Compound & Symmetry & Case & Functional & Remark & Result \\
\hline
V3B2 & P4/mbm & (100) surface, 5.7 Å film & DFT-r2SCAN & - & mean NN distance 2.022 angstrom; slab thickness d between the centres of the outermost atoms 4.579 angstrom; shortest interatomic contact 1.732 angstrom \\
SnO (tin(II) oxide) & Pmn21, No. 31 & ultrathin sheet, 2-layer & r2SCAN+rVV10 & - & cleavage energy 0.37 J/m² \\
Na2CuTiS4 & P-6m2, No. 187 & Nb replacing Ti, site fraction 1/4 & DFT-PBEsol & - & a 4.013 angstrom; unit-cell edge length c 11.72 angstrom; ⟨d⟩ from the doped site to its 5 NNs 2.338 angstrom; atomic volume change ΔΩ/Ω_0 0.480 % \\
CGeSi6 & P3m1, No. 156 & - & PET-MAD-S 1.6 (machine-learned potential) & - & cell volume per atom 17.8 Å³/atom \\
Li9Si4 & P63/mmc, No. 194 & - & DFT-PBE & - & density of states within about 0.4 eV of the Fermi energy 0.202 states/eV per atom \\
WSiC2 & R3m, No. 160 & neutral C vacancy (3-fold site), 28-atom supercell & DFT-r2SCAN & - & mean outward relaxation of the nearest neighbours around the defect -0.182 angstrom; maximum change in position of a host atom 0.526 angstrom \\
SrPd2P2 (100) & I4/mmm, No. 139 & 8.4 Å thick film & DFT-PBEsol & - & surface energy σ 1.00 J/m² \\
NbWSi4 (100) & Cmmm, No. 65 & 6.9 Å thick film & DFT-PBEsol & - & electron work function 4.27 eV \\
Zn3S2Se & P3m1, No. 156 & Cd replacing Zn (site 6 of 6), site fraction 1/18 & PET-OMat-S+D3(BJ) (machine-learned potential) & - & ΔE_sub 0.54 eV \\
Si3Ge2Sn & P3m1, No. 156 & neutral Si-on-Sn antisite defect, 24-atom supercell & RPBE & - & density of states within about 0.4 eV of the Fermi energy 0.068 states/eV per atom \\
ordered Ge0.125Si0.875 & Pm, No. 6 & - & PBE0@PBE & - & computed largest gap near E_F 1.449 eV; computed E_gap (HOMO-LUMO) 1.449 eV \\
L11 NiCu (10-10) & - & 5.7 Å thick film & DFT-PBE & doubtful: it includes the strain energy of another functional's geometry & surface energy σ 1.93 J/m² \\
ordered ThAs0.75P0.25 & Im-3m, No. 229 & - & PET-MAD-S 1.6 (machine-learned potential) & - & Debye temperature derived from elastic moduli 133.8 K \\
FePTe3 & C2/m & sheet, 1 layer & rVV10 & - & cleavage energy 0.45 J/m² \\
Mg3AlBS6 & Pmn21, No. 31 & - & DFT-PBE & - & ΔH_mix relative to Mg3B2S6 (Pnnm) and Mg3Al2S6 (Pnnm) 4.163 meV per atom \\
InGaSe2 & R3m & sheet, 1 layer & DFT-r2SCAN & doubtful & E_vac − E_VBM 6.36 eV \\